DFT (r2SCAN) run on melt-quenched amorphous InGaZnO4 (quench rate 3 K/ps), O atom (bonded to 1 In and 3 Zn at 1.91 to 2.16 Å), defect-free, quenched sample 4 (remark: such values missed their lab check; a learned potential made the glass) finished: C_Q(¹⁷O) = 1.78 MHz, quadrupole asymmetry parameter η = 0.63
HSE06 on r²SCAN geometries run on amorphous In-Ga-Zn oxide (In:Ga:Zn = 1:3:2), O atom (bonded to 3 Ga at 1.83 to 2.07 Å), defect-free, quenched sample 1 (remark: such values missed their lab check; a learned potential made the glass) finished: C_Q(¹⁷O) = 5.58 MHz